First-principles data

ilmenite-type AgNbO3 (stress-free) was studied in r2SCAN+rVV10 (remark: not checked against measurements; the ilmenite-type cell's phonons weren't tested), where its energy relative to the perovskite phase equals 49.6 meV per formula unit.

SrHfO3 in the ilmenite (FeTiO3-type) structure (fully relaxed) was studied in PBEsol (remark: not checked against measurements; the ilmenite-type cell's phonons weren't tested), where its energy relative to the perovskite phase equals 376.4 meV per formula unit.

Within HSE06 on r2SCAN+rVV10 geometries, CaZrO3 (hexagonal, 4H polytype) (fully relaxed) (remark: not checked against measurements; the 4H hexagonal cell's phonons weren't tested) is found to have an energy relative to the perovskite phase of 472.9 meV per formula unit.